According to GGA-PBEsol, GeRu<sub>4</sub>Ta<sub>3</sub> in No. 229 has a density of 14.12 g/cm³, an energy above competing phases of 131 meV/atom and a states at Fermi level of 1.19 per eV per atom.
At the r²SCAN level, Pt4Ge5 in Pmn21 shows a density of 12.07 g/cm³, an energy above competing phases of 39 meV/atom, a cohesive energy of 5.08 eV/atom and a states at Fermi level of 0.27 per eV per atom.
According to r²SCAN, Mn2ZnSb2 in Amm2 has a density of 6.65 g/cm³, an energy above competing phases of 233 meV/atom, a cohesive energy of 2.55 eV/atom and a states at Fermi level of 0.43 per eV per atom.
At the r²SCAN level, Mg2Ga2O5 in Pbam shows a density of 5.21 g/cm³, an energy above competing phases of 85 meV/atom and a cohesive energy of 5.03 eV/atom.
At the r²SCAN level, SrTe<sub>2</sub>Zn in No. 19 shows a density of 4.62 g/cm³, an energy above competing phases of 152 meV/atom and a cohesive energy of 3.10 eV/atom.
According to r²SCAN, Cr<sub>2</sub>MnP in No. 82 (spin polarisation off) has a density of 7.13 g/cm³, a cohesive energy of 3.51 eV/atom and a states at Fermi level of 0.961 per eV per atom.
According to r²SCAN, magnesium ferrite (MgFe<sub>2</sub>O<sub>4</sub>) in No. 220 has a density of 2.86 g/cm³, an energy above competing phases of 235 meV/atom and a cohesive energy of 5.05 eV/atom. In the lab, MgFe2O4 (cubic, Fd-3m) shows a density of 4.52 g/cm³.
At the r²SCAN level, B<sub>2</sub>Be<sub>3</sub>O<sub>6</sub> in No. 167 shows a density of 2.65 g/cm³, an energy above competing phases of 324 meV/atom and a cohesive energy of 6.19 eV/atom.
At the r²SCAN level, Pd<sub>9</sub>Te<sub>8</sub> in No. 225 shows a density of 7.93 g/cm³, an energy above competing phases of 101 meV/atom, a cohesive energy of 3.52 eV/atom and a states at Fermi level of 0.88 per eV per atom.
At the r²SCAN+D4 level, ZnSb2 in P-3m1 shows a density of 5.68 g/cm³, an energy above competing phases of 68 meV/atom and a states at Fermi level of 0.25 per eV per atom.
According to r²SCAN+rVV10, Mg<sub>3</sub>RuSn in No. 166 has a density of 4.20 g/cm³ and a cohesive energy of 3.18 eV/atom.
At the r²SCAN level, BiSe<sub>5</sub>Sr<sub>2</sub>Y in No. 62 shows a density of 5.42 g/cm³, an energy above competing phases of 56 meV/atom and a cohesive energy of 4.26 eV/atom.
According to r²SCAN, Co<sub>3</sub>Mg<sub>3</sub>Sc<sub>2</sub> in No. 164 has a density of 4.04 g/cm³, an energy above competing phases of 52 meV/atom, a cohesive energy of 3.55 eV/atom and a states at Fermi level of 0.67 per eV per atom.
According to r²SCAN, Fe<sub>2</sub>GeRu<sub>3</sub> in No. 166 has a density of 10.16 g/cm³, an energy above competing phases of 263 meV/atom, a cohesive energy of 5.24 eV/atom and a states at Fermi level of 0.87 per eV per atom.
According to r²SCAN+rVV10, CdFNaO in No. 123 has a density of 5.62 g/cm³, an energy above competing phases of 88 meV/atom and a cohesive energy of 3.61 eV/atom.
At the r²SCAN level, H<sub>4</sub>Hf<sub>3</sub>O<sub>4</sub> in No. 11 shows a density of 10.28 g/cm³, an energy above competing phases of 15 meV/atom, a cohesive energy of 5.84 eV/atom and a states at Fermi level of 0.01 per eV per atom.
At the r²SCAN+rVV10 level, RuIr2O7 in P42/mmc shows a density of 8.19 g/cm³, an energy above competing phases of 172 meV/atom, a cohesive energy of 4.99 eV/atom and a states at Fermi level of 0.42 per eV per atom.
At the r²SCAN level, CIn<sub>2</sub>Ti in No. 129 shows a density of 6.65 g/cm³, a cohesive energy of 4.75 eV/atom and a states at Fermi level of 0.29 per eV per atom.
At the r²SCAN level, Cu<sub>2</sub>O<sub>15</sub>V<sub>6</sub> in No. 12 shows a density of 4.22 g/cm³, an energy above competing phases of -5 meV/atom, a cohesive energy of 5.70 eV/atom and a states at Fermi level of 0.16 per eV per atom.
At the r²SCAN level, Al<sub>3</sub>C<sub>6</sub>Mn<sub>20</sub> in No. 5 shows a density of 6.54 g/cm³, an energy above competing phases of 105 meV/atom, a cohesive energy of 4.20 eV/atom and a states at Fermi level of 0.69 per eV per atom.
According to r²SCAN+U, Al<sub>4</sub>Mo<sub>6</sub>O<sub>15</sub> in No. 167 has a density of 5.84 g/cm³ and an energy above competing phases of 26 meV/atom.
According to r²SCAN, AsCo<sub>2</sub>Ga in No. 4 has a density of 8.63 g/cm³, an energy above competing phases of 181 meV/atom, a cohesive energy of 3.84 eV/atom and a states at Fermi level of 0.06 per eV per atom.
According to r²SCAN, B<sub>7</sub>Re<sub>5</sub> in No. 187 (spin polarisation off) has a density of 14.18 g/cm³, a cohesive energy of 7.15 eV/atom and a states at Fermi level of 0.323 per eV per atom.
According to r²SCAN, CoFe<sub>3</sub>Lu<sub>2</sub>Si<sub>4</sub> in No. 21 has a density of 7.82 g/cm³, a cohesive energy of 5.18 eV/atom and a states at Fermi level of 0.435 per eV per atom.